Computed values

AgIn3As2S2(001) (space group #115)
functional: r²SCAN+rVV10
remark: may be polar
surface energy: 1.0 J m⁻²

ScV2O6 (space group #8)
functional: r²SCAN+U
remark: without LO-TO splitting
maximum zone-center phonon frequency (no LO-TO splitting): 976 cm-1

SnO2 (space group I-42d)
functional: HSE06 with spin-orbit coupling, on the junction's k-mesh
calculated Eg of the junction material (with SOC): 4.01 eV

CuZn2AlTe4 (space group #121)
functional: HSE06+D3
formation energy per atom: -0.5 eV per atom

Sr3AsP (space group #62)
functional: r2SCAN meta-GGA
mass per unit volume: 3.93 g/cc
E_hull (compound itself excluded from the hull): -16 meV/atom
crystal binding energy relative to isolated atoms: 3.65 eV per atom

LuBi3O6 (space group #148)
functional: r2SCAN meta-GGA
G-modulus: 35 GPa
modulus of elasticity in tension: 87 GPa

ZnAlON (space group #26), temperature: 300, carriers: holes, doping: 19
functional: r2SCAN meta-GGA
best-to-worst-axis S²σ ratio at 300 K from AMSET, at the hole concentration that maximises the best-axis S²σ: 137.8
maximum p-type thermoelectric figure of merit at 300 K (assumed κL): 0.18
hole deformation potential Ξh: 3.2 eV
high-frequency dielectric constant ε∞ used in the AMSET calculation: 4.2
ε_static as supplied to AMSET: 9.1
effective POP energy: 71 meV

SbAsTe3 (space group #12)
functional: ensemble Monte Carlo (on r²SCAN's valleys corrected by HSE06)
electron drift velocity under an applied field of 100 kV/cm: 0.46 10⁷ cm/s